Simulation summary

We ran transition-state theory on r2SCAN+rVV10 (no better than guessing on published processes) on the initial uptake of BCl3 with no inhibitor on (100)-oriented Si substrate (2×1, every dimer atom bonded to one H) relative to an amorphous SiO₂ substrate (4.1 OH/nm²) (precursor at 10 Pa) (remark: this method missed its lab check on sticking probabilities; first steps on ideal surfaces, not a film's selectivity; one patch of a glass that a learned potential made; the limits are for a further step that takes 1 s or no time; the slab has a lower form; this approach missed its lab check on selectivity) and found that its lower bound on log10 of the uptake rate on hydrogen-terminated silicon relative to SiO₂ at 400 °C is -16.5, its lower bound on log10 of the uptake rate on hydrogen-terminated silicon relative to SiO₂ at 500 °C is -15.3, its lower bound on log10 of the uptake rate on hydrogen-terminated silicon relative to SiO₂ at 600 °C is -15.0, its log10 uptake rate ratio (H-terminated Si/SiO₂, 400 °C, upper bound) is -6.8, its log10 uptake rate ratio (H-terminated Si/SiO₂, 500 °C, upper bound) is -5.9 and its log10 uptake rate ratio (H-terminated Si/SiO₂, 600 °C, upper bound) is -5.2.